First-principles data

formula & space group & system & observed & method & result \\
\hline
InGaPSb & R3m & - & - & r2SCAN meta-GGA & density of states within about 0.2 eV of the Fermi energy 0.113 states/eV per atom \\
rocksalt titanium nitride & - & - & shear modulus 173 GPa (Brillouin scattering), Young's modulus 440 GPa, C11 631 GPa (cubic), C12 165 GPa (cubic) & DFT (PBEsol) & density of states within about 0.2 eV of the Fermi energy 0.419 states/eV per atom; average electron speed at the Fermi level 7.124 10⁵ m/s; G_VRH 197.1 GPa; E_Hill 484.8 GPa; elastic stiffness c11 631.2 GPa; elastic stiffness c12 132.9 GPa \\
hexagonal RuWN2 & P63/mmc & - & - & r2SCAN meta-GGA & density of states within about 0.2 eV of the Fermi energy 0.726 states/eV per atom \\
orthorhombic Pd2Pt4Si3 & Amm2 & shear strain of +3.38% between the [010] and [100] directions & - & r2SCAN meta-GGA & density of states within about 0.2 eV of the Fermi energy 0.218 states/eV per atom \\
rhombohedral ZnNi4 & R-3m & - & - & DFT (PBEsol) & density of states within about 0.2 eV of the Fermi energy 1.462 states/eV per atom; near-EF spin polarization -63.33 %; maximum atom-resolved spin moment 0.578 μ_B \\
hexagonal TaSiC2 & P63mc & - & - & DFT (PBEsol) & density of states within about 0.2 eV of the Fermi energy 0.343 states/eV per atom \\
trigonal AlAgCo & P3m1 & +2.4% biaxial strain parallel to (0001) & - & DFT-LDA & density of states within about 0.2 eV of the Fermi energy 0.803 states/eV per atom; average electron speed at the Fermi level 3.070 10⁵ m/s; near-EF spin polarization -42.30 %; maximum atom-resolved spin moment 0.963 μ_B \\
trigonal MoCrN2 & P-3m1 & uniaxial strain ∥ [1-100]: +2.25%, transverse dimensions constant & - & DFT (PBEsol) & density of states within about 0.2 eV of the Fermi energy 0.679 states/eV per atom; average electron speed at the Fermi level 4.328 10⁵ m/s; strain-induced change in total energy 8.340 meV/atom; applied uniaxial stress (σ > 0 for tension) 13.24 GPa \\
orthorhombic Mo2ZrHfN4 & Pmm2 & fixed HfZrTi2N4 cell & - & DFT (PBEsol) & density of states within about 0.2 eV of the Fermi energy 0.557 states/eV per atom \\
hcp Y & P63/mmc & at 4.5 GPa & - & r2SCAN meta-GGA & density of states within about 0.2 eV of the Fermi energy 1.753 states/eV per atom \\
fluorite-type PtAl2 & Fm-3m & - & - & r2SCAN meta-GGA & density of states within about 0.2 eV of the Fermi energy 0.374 states/eV per atom; average electron speed at the Fermi level 10.39 10⁵ m/s \\
tetragonal TaRuBa2O6 & P4/mmm & - & - & WC & density of states within about 0.2 eV of the Fermi energy 0.301 states/eV per atom; near-EF spin polarization -32.87 %; maximum atom-resolved spin moment 0.717 μ_B \\